Calculated properties

- CoAuIn3 (P3m1, no. 156): BEEF-vdW (remark: doubtful: it includes the strain energy of another functional's geometry) formation energy per atom 0.03 eV atom⁻¹
- Cd2OSe(100) surface (Pnma, no. 62), 15.0 Å thin film: PBEsol+D3 electron affinity (EA) 5.00 eV
- Ge5Te6 (C2/m, no. 12): rVV10 electronic density of states near the Fermi level (within about 0.4 eV) 0.490 states/eV per atom
- Ba2Mg3AlGe4 (P-4m2): MACE-MPA-0 (machine-learned potential) formation energy per atom -0.42 eV atom⁻¹
- B11 TiAu (P4/nmm, no. 129), Ti-site Ca (Ca_Ti), 1/16 substitution: DFT-HSE06 energy of substitution 2.09 eV
- W2VReS8 (Imm2), neutral Re-on-S antisite (site 4 of 4), 24-atom cell: r²SCAN+rVV10 cell spin magnetic moment 3 Bohr magnetons, largest single-site spin moment (m_max) 2.421 Bohr magnetons
- Ca2CuO2Cl2 (I4/mmm): DFT-PBEsol formation energy per atom -2.13 eV atom⁻¹
- CdAlAsSe (R3m), Ga substituting for Al, 1 in 7: DFT-r2SCAN energy of substitution 0.49 eV
- MnAuAg (I4mm), (100) surface, 6.6 Å film: HSEsol magnetic moment 1.56 Bohr magnetons per atom
- CrIr2Rh (I-4m2), (100) surface, 7.5 Å film: PBEsol+DMFT largest paramagnetic-state d-shell local moment at long times 4.082 Bohr magnetons, maximum instantaneous local moment of a d shell 4.217 Bohr magnetons
- MgScRhIn3 (Pmma, no. 51), Sc-site La (La_Sc), 1/4 substitution: MS-B86bl (remark: doubtful: it includes the strain energy of another functional's geometry) energy of substitution -0.63 eV
- TiIrPdCu(110) surface (F-43m, no. 216), 10.7 Å thin film: HSE12s electron work function 4.48 eV
- Ba3ScSn2O9 (P-3m1, no. 164), Sn-site Ti (Ti_Sn), 1/6 substitution: r²SCAN+D3(BJ)-ATM (remark: doubtful: it includes the strain energy of another functional's geometry) energy of substitution -4.75 eV
- Mg2Ir5B2As (P4/mbm, no. 127), B-site Ga (Ga_B), 1/12 substitution: DFT-PBEsol electronic density of states near the Fermi level (within about 0.4 eV) 0.304 states/eV per atom
- Ga5AlAs5Sb (Pm, no. 6), Al-site Zn (Zn_Al), 1/4 substitution: r²SCAN+rVV10 energy of substitution 0.87 eV
- CsAsF4(100) surface (C2, no. 5), 15.2 Å thin film: HSEsol+SOC (remark: doubtful: it includes the strain energy of another functional's geometry) surface energy per unit area 0.07 J m-2
- CdZn2Se3(10-10) surface (P31m, no. 157), 6.1 Å thin film: DFT-HSE06 average nearest-neighbour interatomic distance 2.449 angstrom, distance between the top and bottom atomic planes of the slab 4.310 angstrom, shortest nearest-neighbor distance 2.389 angstrom
- Sc2NiAl4Si2(001) surface (I4/mmm, no. 139), 9.3 Å thin film: DFT (LDA) theoretical energy gap 0.00 eV
- BaRh2Zn2 (I4/mmm, no. 139), neutral Rh monovacancy (V_Rh), 25-atom supercell, referenced to the pure elements: optPBE-vdW (remark: doubtful: it includes the strain energy of another functional's geometry) E_f 0.18 eV
- Cu2In2TeS3 (C2): DFT-r2SCAN formation energy per atom -0.55 eV atom⁻¹
- ordered Ta0.5Nb0.5Mo(110) surface (P4/mmm, no. 123), 4.5 Å thin film: HSEsol+SOC theoretical energy gap 0.00 eV
- MnBi2FeO6 (R-3, no. 148): DFT-PBEsol average volume per atom 11.6 Å³/atom
- RbTiSe2, (001)-oriented slab, film thickness ~8 Å, plane indexed on the ordered lattice, Te replacing the outermost Se atoms: DFT-PBEsol magnetic moment 0.25 Bohr magnetons per atom
- ordered Zn0.25Cd0.75O2 (R-3, no. 148): DFT-HSE06 orientationally averaged effective hole mass (harmonic average) 1.127 m₀, excess enthalpy over a mechanical mixture of Pa-3 ZnO2 and Pa-3 CdO2 22.48 meV per atom